Simulation summary

cubic Cr4InS8 in F-43m; r2SCAN; mass density: 3.77 g/cm^3; energy above the convex hull of competing phases: 20 meV/atom; crystal binding energy relative to isolated atoms: 4.01 eV/atom; DOS at EF: 0.76 per eV per atom
trigonal LiGeSbTe3 in P3m1; r²SCAN+rVV10; heat of formation: -0.34 eV/atom
Ta2VO6 in P42/mnm; Meep, on r²SCAN with the gap of HSE06; WGP extinction ratio at λ = 248 nm: 2.4 dB; wire grid polariser transmission at 248 nm: 92 %
rhombohedral Al7Cu2Y3 (11-26) surface in R-3m; r2SCAN; surface energy per unit area: 1.44 J/m2
tetragonal Al2GeS in I-42d; r²SCAN+rVV10; magnetic moment: 0.00 μB per atom
hexagonal V3Zn2O8 in P63mc; Meep, on r²SCAN+U with the gap of HSE06; WGP extinction ratio at 365 nm: 3.5 dB; WGP transmission T (λ = 365 nm): 87 %
hexagonal Sn3Ba in P63/mmc; anisotropic Eliashberg theory in PBEsol; anisotropic Eliashberg Tc: 1.5 K
orthorhombic Zn2SrO3 in Immm; PBE0; electronic dielectric constant: 3.85; minimum optical phonon frequency at q = 0: 95 cm-1; maximum zone-center phonon frequency with LO-TO splitting: 658 cm-1
La4Ni3Ir in Pmm2; r2SCAN; bulk modulus: 63 GPa
orthorhombic GaMgF5 (101) surface in C2221; r2SCAN; surface energy per unit area: 0.80 J/m2
MgZn2S3 in Cmc21; HSE06; calculated direct band gap: 3.83 eV
cristobalite-type boron orthophosphate; rev-vdW-DF2; magnetic moment: 0.00 μB per atom